Simulation summary

[PBEsol] AlB2-type ytterbium disilicide: thermodynamic critical field H_c at 0 K = 0 mT
[derived from r2SCAN and from Eliashberg theory (on PBEsol's linear response)] NaCl-type thorium mononitride: thermodynamic critical field H_c at 0 K = 12 mT
[derived from r2SCAN and from Eliashberg theory (on PBEsol's linear response)] Ba2Rh3Cd [R-3m, no. 166]: thermodynamic critical field H_c at 0 K = 6 mT
[derived from r2SCAN and from Eliashberg theory (on PBEsol's linear response)] rock-salt HfN [Fm-3m]: thermodynamic critical field H_c at 0 K = 74 mT
[derived from r2SCAN and from Eliashberg theory (on PBEsol's linear response)] Ca2HfTaN4 [R-3m, no. 166]: thermodynamic critical field H_c at 0 K = 73 mT
[derived from r2SCAN and from Eliashberg theory (on PBEsol's linear response)] ReTc3 [P-6m2, no. 187]: thermodynamic critical field H_c at 0 K = 131 mT
[derived from r2SCAN and from Eliashberg theory (on PBEsol's linear response)] BaPtSi3 [I4mm, no. 107]: thermodynamic critical field H_c at 0 K = 8 mT